Within HISS, an As vacancy near the interface of pseudomorphic In0.5Ga0.5P on GaAs(001) (7.7 Å into the GaAs from interface 1, at a site bonded to 4 Ga) (remark: one site in one model; a metastable level in HSE06; the defect moves or rebonds away from this site; not converged with the cell's size; the same calculation in HSE06 missed its lab check) is found to have an E$_{t}$ − E$_{v}$ (-1/-2), GaAs of 1.25 eV and an E$_{t}$ − E$_{v}$ (-2/-3), GaAs of 0.81 eV. An O atom (bonded to 1 In and 3 Ga at 1.87 to 2.60 Å) in amorphous In-Ga-Zn oxide (In:Ga:Zn = 1:4:1) (defect-free, quenched sample 4) was studied in r2SCAN with semicore states (remark: such values missed their lab check; a learned potential made the glass), where its ¹⁷O quadrupole coupling C_Q (eQV_zz/h) equals 2.95 MHz. Within r2SCAN on r2SCAN+rVV10 geometries, the reaction Zn-O + HCl → Zn-Cl + H-O of one molecule with one Zn-O bond in non-crystalline Zn$_{2}$SiO$_{4}$ (a single bond of length 2.04 Å selected for low TS energy, target Zn bound to 5 O, departing O bound to 1 Si plus 2 Zn at 104° and 125° from the bond) (remark: the same calculation in r2SCAN+rVV10 missed its lab check on reaction energies; a learned potential made the glass; other bonds change too; the search is unsure in glasses with a metal; the molecule falls apart with no barrier; includes a settling of the glass itself) is found to have an energy of the product minus that of the free molecule plus the empty glass of -1.39 eV. Within r2SCAN+rVV10, the band of the skeletal bend at N bonded to two C and two Ru (the higher in wavenumber of 2 such; one mode per cell) at the reacting site after the step SiMe3(NMe2) → SiMe3* + NMe2* on (2×2)-O/Ru(0001), 0.25 ML in hcp hollow sites (1.0 nm² surface cell) (remark: such values missed their lab check in r2SCAN+rVV10; the product may have lower forms) is found to have an ω$_{harm}$ of 543 cm^-1 and an ω$_{harm}$ (D in place of H) of 459 cm^-1. Al(CH3)2 adsorbed on Al-terminated γ-TiAl(110) precovered with 3.7 CH3CH(CH3)O per nm² (supercell area of 1.37 nm²) was studied in rev-vdW-DF2 (remark: the layer rearranges into a higher form than its reference, and a lower one may exist; the search may have missed a lower arrangement of the layer), where its net Bader charge of the adsorbate equals 0.27 e, its adsorption-induced work function change equals 0.27 eV and its upper end of the adsorbate's harmonic vibrational spectrum equals 3024 cm^-1. Within B3LYP-D4/C-PCM, the second transition state for NH$_{3}$-assisted hydrolysis of the Si–Ge bond in the SiGe cluster model SiH$_{2}$(OH)-GeH$_{3}$ in aqueous solution (3 further explicit waters, etchant at 1 mol/L, associative path; at this point: Si-Ge breaks) is found to have a d(Si–Ge) for the bond to the leaving group of 2.946 Å and a magnitude of the imaginary frequency ν‡ of 77 cm^-1. Within BEEF-vdW on rescaled rev-vdW-DF2 geometries, B out-diffusion at the Si/Ti-terminated C54-TiSi$_{2}$(131) surface (axes a < b < c, 1.4 B atoms/nm², from its most stable site 2.15 to 4.3 Å deep to that up to 2.15 Å deep) (remark: not checked against measurements; the saddle leads to a state with a displaced host atom) is found to have an overall electronic energy barrier (w/o ZPVE) of 0.60 eV. RhCl(CO)$_{2}$* → RhCl(CO)* + CO* on Rh(111) precovered with 11.9 Al atoms/nm² (supercell area of 1.01 nm²) was studied in optB88-vdW//rev-vdW-DF2 (remark: the same calculation in rev-vdW-DF2 missed its lab check on clean surfaces' barriers; a bond is so stretched that an adsorbate may be little more than its pieces; an adsorbed state may be short-lived; it may split as it lands; the search may have missed a lower arrangement of the layer), where its activation energy from the adsorbed reactant equals 0.69 eV. Within ωB97M-V/SMD//B3LYP-D4, the second intermediate in the aqueous cleavage of the Si-Si bond of Si(OH)3-SiF3 (a cluster model of silicon) by HF2⁻ (3 further explicit waters, etchant at 1 mol/L, associative path; at this point: with the bond broken and a new group on the center) is found to have a central Si atomic charge (IAO) of 2.00 e, a leaving Si atom charge (IAO) of 0.97 e and a Si-F WBO (newly formed bond) of 0.61. Within PBEsol on rescaled r2SCAN geometries, a free-standing 0.47 nm diameter [2-1-10] nanowire of Cu2Al3 (P-3m1) (5 atoms per repeat, as Al3Cu2, 300 K, current along the wire) (remark: not checked against measurements; run without spin, though it may be magnetic) is found to have a ballistic conductance of 2.84 G₀, a ballistic conductance per unit area of 1.24 ×10¹⁵ S/m², a bulk-normalized ballistic conductance per area of 2.14 and a (σ/τ)/(σ/τ)_bulk at equal constant τ of 1.54. Within r2SCAN ΔSCF on r2SCAN+rVV10 geometries, a surface O atom (bonded to 2 Hf, and to B of the adsorbate; 0.1 Å above the adsorbate-free surface's top heavy atom; one of 2 alike) beside reacted BF3 (split into BF2 (on Hf and O) and F (on Hf)) on pristine (001) facet of m-HfO$_{2}$ (surface coverage 0.95 nm⁻²) (remark: its lab check passed, but had no case like this; the surface is metastable, as it has a lower form; other products may be lower) is found to have an O 1s core ionization energy (relative to the vacuum level of the surface with no adsorbate, calibrated using one experimental peak) of 536.73 eV, an O 1s core-level shift with respect to the substrate line of 0.68 eV, an initial-state contribution to the substrate-referenced oxygen 1s binding-energy shift of -0.05 eV and a final-state contribution to the O 1s core-level shift relative to the substrate peak of 0.73 eV. An ordered monolayer of the alkyne C10H18 (R-C≡CH → RCC* + ½ H2, R = octyl) on clean RuAl(110) surface (3.19 × 10¹⁴ molecules/cm², 2 per cell) was studied in optB88-vdW on rev-vdW-DF2 geometries (remark: not checked against measurements; r2SCAN+rVV10's magnetism here may be an artefact), where its ΔE$_{rxn}$ per molecule (vs uncoated surface + gas, negative if favourable) equals -2.77 eV. Within DD-PBE0 on HSE06 geometries, Au on Ga's site in InGaZnO4 (P2/m) (Ga and Zn ordered in rows, charge -1, spin 1/2, about Cs symmetry, nucleus: O with 2 Zn at 1.90 Å, 1 Ga at 1.94 Å and 1 Au at 2.35 Å, 2.35 Å from the atom with the most spin) is found to have an isotropic hyperfine parameter a for ¹⁷O of -28.9 MHz, an electron–nuclear dipolar coupling constant T for ¹⁷O (A∥ = A$_{iso}$ + 2T) of -10.3 MHz, a ¹⁷O quadrupole coupling constant of 0.79 MHz and a ∫(ρ↑ − ρ↓) dV over the atom's Voronoi cell of 0.057 electrons. a near-interface Ge dangling bond with three Ge back-bonds at GeO$_{2}$/Ge(111) (0.9 Å into the Ge from interface 2, total charge 0, reaction: Ge• + H2 → Ge-H + H) was studied in HSE06 + transition-state theory with a kT/h prefactor (remark: one path at one site in one model; the released atom ends up bonded, not free; not checked against measurements), where its decadic logarithm of the forward rate constant in 1/s, corrected for zero-point energy, at 125 °C equals -3.2, its decadic logarithm of the forward rate constant in 1/s, corrected for zero-point energy, at 400 °C equals 3.6, its log10(k$_{rev}$/s⁻¹) with zero-point energy correction at 125 °C equals 5.4 and its log10(k$_{rev}$/s⁻¹) with zero-point energy correction at 400 °C equals 8.7. A C atom (in C3H7O; bonded to H, O and 2 C) of reacted acetone (turned into C3H7O (with H from the slab, on Si)) on Si(111), with one H on each top Si atom (coverage 0.87 per nm²) was studied in PBEsol ΔSCF on r2SCAN+rVV10 geometries (remark: not checked against measurements; other products may be lower), where its core-level C 1s binding-energy shift (relative to C bonded to O and 2 C in gaseous acetone) equals -2.73 eV. Within HSE06, an O vacancy near the interface of orthorhombic HfO2(100) on amorphous Al2O3 (1.0 Å into the amorphous Al2O3 from interface 2, at a site bonded to 2 Al + 1 Hf, Fermi level at the VBM of orthorhombic HfO2, against O2 molecules) (remark: one site in one model; not checked against measurements) is found to have a ΔE$_{f}$, charge state +1 of 2.61 eV and a ΔE$_{f}$, charge state 0 of 6.41 eV.